Calculated properties

* monoclinic HfO2 (#14), Zr_Hf–N_i, charge 0, spin 1/2, about C1 symmetry: DD-PBE0 on HSE06 geometries (remark: this charge is never the stable one) net unpaired spin on all hafnium atoms combined -0.01 electrons, net unpaired spin on all nitrogen atoms combined 0.69 electrons, net unpaired spin on all oxygen atoms combined 0.32 electrons, net unpaired spin on all zirconium atoms combined 0.00 electrons
* elementary step HCl* → Cl* + H* on the Si-terminated IrSi(011) surface in the b < a < c axis setting, bearing 12.7 pre-adsorbed F per nm², 1.57 nm² cell: r2SCAN+rVV10//rev-vdW-DF2 (remark: the same calculation in rev-vdW-DF2 missed its lab check on clean surfaces' barriers; the layer has a lower arrangement that the search missed; the surface itself rearranges; counts from the reactant's rearranged layer; the search may have missed a lower arrangement of the layer; may include a further rebuilding of the surface; the layer is metastable; only an estimate, as no saddle converged; the top lies below the separated reactants or products) ΔE_a,app (covered − clean), with gas-phase reference states -0.25 eV
* F2 Sr1 (110) (#225), fluorite-type structure, 16.4 Å slab, with a stepped cut in a cell of 4.09 × 11.58 Å, for the Sr atom 0.14 Å below the outermost atom: DFT-r2SCAN Bader effective charge Q 1.72 e, nearest Sr–F separation 2.378 angstrom
* amorphous Ga2O3, one Kr atom, at one cell's lowest site, centred 2.58 Å from the nearest atom of the undisturbed glass, closest contact Kr to O 2.89 Å: r2SCAN on r2SCAN+rVV10 geometries (remark: not checked against measurements; a learned potential made the glass) solution energy (relative to the free gas, negative if bound) 0.87 eV
* amorphous Ga-Zn oxide (Ga:Zn = 1:2), O atom (bonded to 3 Ga; 3.31 Å from the defect) at interstitial H (charge -1; as a hydroxyl; nearest metals Ga at 2.3 Å, Ga at 2.5 Å, Ga at 2.5 Å, Zn at 3.0 Å and Zn at 3.5 Å): DFT-r2SCAN (remark: not checked against measurements; a learned potential made the glass; metals trap two of the electrons, and in HSE06 such forms are almost never as stable as charge +1; without the cell's charged background, about 0.2 eV higher per unit of positive charge; with the core hole its sign may differ) O 1s XPS binding energy shift (initial-state approximation) referenced to the mean of all O sites in the defect-free film 0.19 eV, initial-state ΔBE(O 1s) vs. the same atom without the defect -0.14 eV
* clean Ru(0001), band of the C-C stretch of CH bonded to two C and Ru (mixed with the bend of CH bonded to two C and Ru; the highest in wavenumber of 4 such; 4 modes per cell) at the reacting site after the step RuCp2 → C10H9Ru* + H* (RuCp2 dissociates at a C-H bond of a ring), 1.0 nm² cell: r2SCAN+rVV10 (remark: such values missed their lab check in r2SCAN+rVV10; the product may have lower forms) ν̃_harm of the band's lowest-wavenumber component 1374 cm-1, maximum harmonic wavenumber among the band's modes 1411 cm-1
* Si(110) with every atop Si site capped by one H atom, ordered monolayer of the alkyne C10H18 (Si-H* + R-C≡CH → Si-CH=CHR*, R = octyl): optB88-vdW on rev-vdW-DF2 geometries (remark: not checked against measurements; a small difference, which magnifies errors) differential reaction energy per molecule from 3.19 to 4.79 molecules/nm² (negative = favorable) -2.8 eV
* polar orthorhombic ZrO2 (space group 29) with cation-site Ga at 6.25% and compensating O vacancies on 1.56% of the O sublattice, (111) film at +1% biaxial strain, one quasi-random Zr30Ga2O63 cell, uniform polarization reversal with the polar and spacer layers swapping roles: r2SCAN+rVV10 (remark: this method missed its lab check; real films switch at far lower fields) forward-switching intrinsic E_c, from the steepest gradient of the energy–polarization path 4.6 MV/cm, E_c,int from the path's maximum slope, backward direction 2.4 MV/cm
* a-InGaZnO (In:Ga:Zn = 3:2:1), In atom (bonded to 6 O; 2.82 Å from the defect) at interstitial H (charge -1; as H on metal; nearest metals In at 1.9 Å, In at 2.2 Å, In at 2.7 Å, In at 2.8 Å and Ga at 2.9 Å): HSE06 on r2SCAN geometries (remark: such values missed their lab check, which had only other elements; a learned potential made the glass; usually not the lowest form at this charge) ¹¹⁵In nuclear quadrupole coupling constant (C_Q) 212 MHz
* polar o-ZrO2 co-doped on the cation sublattice with Ge (3.12%) and Sn (3.12%), stress-free, one quasi-random Zr30GeSnO64 cell, uniform polarization reversal through the tetragonal structure: HSE06 on r2SCAN+rVV10 geometries calculated band gap E_g (at the transition state) 5.4 eV
* (0001)-oriented β-Si3N4 with 6.0 F per nm² and 6.0 NH per nm², Hf atom (bonded to 4 Br, and to F of the surface) of intact adsorbed HfBr4, coverage 0.67 per nm²: r2SCAN ΔSCF on r2SCAN+rVV10 geometries (remark: not checked against measurements; less sure for a transition metal in a compound) shift in Hf 4f7/2 core ionisation energy relative to hafnium attached to 4 Br in HfBr4 gas -1.01 eV, initial-state component of the Hf 4f7/2 binding energy shift with respect to Hf coordinated by 4 Br atoms in gaseous HfBr4 -0.19 eV, screening term in ΔE_B(Hf 4f7/2) relative to Hf bound to 4 Br in HfBr4(g) -0.82 eV
* fluorine-terminated (0001) surface of α-quartz SiO2 (9.7 F atoms per nm²), etch step (*O)SiF3 + HF(g) + NH3(g) → *OH + NH3(g) + SiF4(g) (HF breaking the last Si-O back bond, with NH3 as the proton's relay; once the site has reacted with 1 HF), 1.44 nm² cell: r2SCAN+rVV10 (remark: one edge is a state of the slab's back) slab valence band maximum (VBM) including surface states, relative to vacuum, before reaction -9.24 eV, LUMO level of the slab before the etch step (E_vac = 0) -2.68 eV, E_HOMO − E_vac of the slab (after the step, any gaseous product desorbed) -9.00 eV, lowest unoccupied orbital energy ε_LUMO of the slab relative to E_vac (post-step, any volatile product removed) -2.52 eV
* polar orthorhombic Hf0.75Zr0.25O2 (space group 29) with cation-site Mg at 6.25% and compensating O vacancies on 3.12% of the O sublattice, stress-free, one quasi-random Hf23Zr7Mg2O62 cell, uniform polarization reversal with oxygen crossing the cation planes, through Pbcm: r2SCAN+rVV10 mean anion displacement relative to the cations 0.741 angstrom, path-averaged effective charge of an anion -2.00 e
* amorphous Ga-Zn mixed oxide with a molar Ga-to-Zn ratio of 1:5, Zn atom (neighbours O at 1.96, 1.98 and 1.99 Å; H at 1.67 Å; nearest metal Zn at 2.96 Å; 1.67 Å from the defect) at interstitial H (charge -1; as H on metal; nearest metals Zn at 1.7 Å, Zn at 1.8 Å, Zn at 2.9 Å, Zn at 3.0 Å and Ga at 3.1 Å): r2SCAN ΔSCF (remark: not checked against measurements; a learned potential made the glass; usually not the lowest form at this charge; without the cell's charged background, about 0.2 eV higher per unit of positive charge) Zn 2p core-level shift (CLS) from the mean Zn binding energy in the pristine film 0.35 eV
* wurtzite GaN (P63mc), Zn on Ga's site next to a vacancy of Ga, charge -1, spin 3/2, about C1 symmetry, nucleus: N with 3 Ga at 1.93 Å, 3.6 Å from the atom with the most spin: DFT-HSE06 ¹⁴N isotropic hyperfine coupling constant 11.9 MHz, ¹⁴N dipolar HFCC A_dip (A∥ = A_iso + 2A_dip) 12.6 MHz, ¹⁴N quadrupole coupling constant e²qQ/h 4.10 MHz, η_Q 0.04, Voronoi atomic spin population ρ 0.832 electrons, PAW-sphere s spin population of the atom 0.023 electrons
* CHCHCO adsorbed on Ir(100): r2SCAN+rVV10//rev-vdW-DF2 (remark: the same calculation in rev-vdW-DF2 missed its lab check) E_form (ref. CH4(g), H2O(g), H2(g)) 3.06 eV
* nonpolar Pbcn phase of HfO2 with 12.5% cation-site Gd and 6.25% anion-site F substitution, stress-free, one quasi-random Hf28Gd4O60F4 cell: r2SCAN+rVV10 (remark: not checked against measurements) pseudocubic short-axis length 5.025 angstrom, second-longest pseudocubic lattice parameter 5.192 angstrom, longest pseudocubic lattice constant 5.569 angstrom
* O vacancy defect near the interface of an amorphous Al2O3 film with a β-Ga2O3(-201) substrate, 3.1 Å into the amorphous Al2O3 from interface 1, at a site bonded to 3 Al: DFT-r2SCAN (remark: one site in one model; one charge is only metastable; a lower structure may be missing; the same calculation in HSE06 missed its lab check) thermodynamic transition level ε(+2/+1) relative to the β-Ga2O3 VBM 4.22 eV, thermodynamic transition level ε(+2/0) relative to the β-Ga2O3 VBM 3.85 eV
* polar orthorhombic Hf0.5Zr0.5O2 (space group 29) with cation-site Mg at 6.25% and compensating O vacancies on 3.12% of the O sublattice, (111) film at 0% biaxial strain, one quasi-random Hf15Zr15Mg2O62 cell: r2SCAN+rVV10 average anion off-centring along the polar direction, relative to the fluorite sites 0.243 angstrom
* sapphire (Al2O3), Ta_i center, charge +2, spin 1/2, about Ci symmetry, nucleus: O with 4 Al at 1.88 to 2.21 Å and 1 Ta at 2.08 Å, 2.08 Å from the atom with the most spin, mean of 2 alike: r2SCAN on HSE06 geometries (remark: this charge is never the stable one; in a test radical the isotropic part was over 25% off the all-electron value) ¹⁷O A_iso 0.29 MHz, ¹⁷O anisotropic HFCC A_aniso (A∥ = A_iso + 2A_aniso) -3.87 MHz
* F occupying the oxygen site in underdense a-InGaZnO4 (ρ = 5.53 g cm⁻³), at an O site originally bonded to Ga at 1.86 Å, Zn at 1.94 Å, In at 2.32 Å, In at 2.40 Å: HSE06 (relaxed in HSE06) (remark: a learned potential made the glass; not checked against measurements; one site in one model) Fermi level, counted upwards from the conduction band minimum, at which the ion takes two electrons and parts into a neutral O vacancy and a distant ion (charge +1) 0.36 eV
* a-Al2SiO5, reaction Si-O + H2 → Si-H + H-O of one molecule with one Si-O bond, at one 1.61 Å bond picked as typical, with the attacked Si bonded to 4 O, and the leaving O to 2 Si at an angle of 144° to the bond: rev-vdW-DF2 on r2SCAN+rVV10 geometries (remark: not checked against measurements; a learned potential made the glass; the search is unsure in glasses with a metal) reactant complex energy with respect to the isolated molecule and the empty glass -0.11 eV
* the reaction CHN(CH)CH2CHN* → CHN(CH)CHCHN* + H* on Co/Si-terminated CoSi2(110): rev-vdW-DF2 breaking C-H bond distance at the TS 1.38 angstrom, transition-state imaginary-mode wavenumber with immobile slab atoms, sign dropped 768 cm-1, net Bader charge on the adsorbate in the activated complex -2.64 e, ZPE(TS) − ZPE(reactant state) -0.17 eV
* Pd2Si (P-62m), Au migration by the vacancy mechanism, on Pd's site, paired with a vacancy of Pd: PBEsol on r2SCAN geometries (remark: not checked against measurements; activation energies built on it missed their lab check) activation energy for migration in the [001] direction 1.12 eV, upper bound on the migration barrier for three-dimensional diffusion 1.34 eV, maximum saddle-point energy of the dopant-moving jumps, with the lowest dopant–vacancy pair as zero 0.96 eV